First-principles data

[DD-PBE0 on HSE06 geometries] zinc-blende carborundum, substitutional Co on the Si site, 3C polytype, charge -2, spin 3/2, about Td symmetry, nucleus: Co with 4 C at 2.02 Å, part of the defect and with the most spin (remark: not checked against measurements): ⁵⁹Co NQCC = 0.00 MHz